Ti at the symmetric tilt GB in hcp Ru with boundary plane (10-12) and tilt axis [1-210], occupying Ru lattice sites, 5.84 solutes per nm²
functional: r2SCAN meta-GGA
shortest Ti–Ru interatomic distance: 2.57 Å
nearest-neighbor Ti-Ti distance (shortest): 2.70 Å
Bader charge of the Ti solute: 1.30 e
normal expansion relative to the clean grain boundary: 0.11 Å

Ti substituting for Al at the Σ3 (112)[1-10] symmetric tilt grain boundary in CsCl-type RuAl, 1.15 solute atoms per nm²
functional: r2SCAN meta-GGA
shortest Ti–Ru interatomic distance: 2.56 Å
shortest Ti–Al interatomic distance: 3.00 Å
Bader charge of the Ti solute: 1.47 e
normal expansion relative to the clean grain boundary: 0.02 Å